First-principles data

PW6B95-D3(BJ)//ωB97X-D3(BJ) run on ligand redistribution Pt(CH₂CHCH₂)₂(g) + GeH₄(g) → PtH(CH₂CHCH₂)(g) + GeH₃CH₂CHCH₂(g) (remark: not checked against measurements) finished: ΔH_rxn at 298 K = 119.2 kJ mol⁻¹
HSE06 run on β-gallium oxide, Be_{Ga}-Sn_{Ga} associate, charge state +1, total spin 1/2, on two Ga sites coordinated by 4 and 6 O atoms at average distances of 1.84 and 2.00 Å respectively, approximate point group Cs finished: total beryllium spin population = -0.01 electrons, total gallium spin population = -0.01 electrons, total oxygen spin population = 1.02 electrons, total tin spin population = 0.00 electrons
binary-encounter-Bethe (BEB) theory on G0W0 levels//ωB97X-D3(BJ) run on gaseous Al(NH3), name: amminealuminium (remark: not checked against measurements; a structure keeps a stray imaginary mode) finished: total EI cross section (50 eV) = 8.99 Å², total EI cross section (70 eV) = 8.49 Å², total EI cross section (100 eV) = 7.57 Å², total EI cross section (200 eV) = 5.39 Å², total EI cross section (500 eV) = 2.94 Å², total EI cross section (1000 eV) = 1.73 Å²
transition-state theory on r2SCAN+rVV10 run on single adatom of Ni at a step of type A (square microfacet) on Ir(111) (remark: this method missed its lab check on barriers; functionals disagree on its spin) finished: hop frequency per pathway for crossing the descending step at 25 °C = 610000 s⁻¹, hop frequency per pathway for crossing the descending step at 100 °C = 1.4e+07 s⁻¹, hop frequency per pathway for crossing the descending step at 250 °C = 4.7e+08 s⁻¹, hop frequency per pathway for crossing the descending step at 400 °C = 3.3e+09 s⁻¹